Simulation summary

## BaZrF6 (Cmme), K on Ba's site
r2SCAN with HSE06 band edges results
remark: further charges may be stable
unpaired electron count at charge 0: 1
unpaired electron count at charge -1: 0.00

## orthorhombic GeSi3Ti2 (C2221), (130) surface, terminated by GeSi3Ti2 over GeSi3Ti2
r2SCAN results
isotropic surface stress f (tensile positive): 1.1 N/m